| compound | space group | case | theory | remark | result |
|---|---|---|---|---|---|
| Ca3TaO6 | C2/m | +3% biaxial strain in the (100) plane | MACE-MPA-0 (machine-learned potential) | - | energy difference ΔE with respect to the unstrained lattice 14.21 meV atom⁻¹; average of the two in-plane principal stresses (tension taken as positive) 5.254 GPa |
| Be5Fe | F-43m | -3% uniaxial strain along [001] | DFT (PBEsol) | - | energy difference ΔE with respect to the unstrained lattice 5.808 meV atom⁻¹; uniaxial normal stress (compression negative) -7.477 GPa |
| ZrPdSi | Pnma | +3% biaxial strain in the (001) plane | r2SCAN+D3(BJ) | - | energy difference ΔE with respect to the unstrained lattice 27.91 meV atom⁻¹; average of the two in-plane principal stresses (tension taken as positive) 8.746 GPa |
| ordered Mg₀.₄Zn₀.₆O | Imm2 | -1.5% biaxial strain in the (001) plane | r2SCAN meta-GGA | - | energy difference ΔE with respect to the unstrained lattice 1.834 meV atom⁻¹; average of the two in-plane principal stresses (tension taken as positive) -1.694 GPa |
| ZnGaF₅ | Immm | +3% uniaxial strain along [100] | HSE06 hybrid DFT | doubtful: two programs disagree under PBEsol | energy difference ΔE with respect to the unstrained lattice 6.051 meV atom⁻¹ |
| α-Bi₂SeO₅ | - | +1.8% shear strain between [001] and [100] | MACE-MPA-0+D3(BJ) (machine-learned potential) | - | energy difference ΔE with respect to the unstrained lattice 0.457 meV atom⁻¹; shearing stress 0.505 GPa |
| ordered CdS₀.₆Te₀.₄ | Imm2 | +1.5% biaxial strain in the (010) plane, other dimensions held | DFT (PBEsol) | - | energy difference ΔE with respect to the unstrained lattice 3.731 meV atom⁻¹; average of the two in-plane principal stresses (tension taken as positive) 1.619 GPa |
| Mo₂Cu₃Ni₃ | P-6m2 | +3.6% shear strain between [0001] and [11-20] | EAM (force field) | doubtful: the cells may differ in a second way, such as a distortion that only some of them made, so their differences needn't come from the stated change | energy difference ΔE with respect to the unstrained lattice -6.319 meV atom⁻¹; shearing stress -0.704 GPa |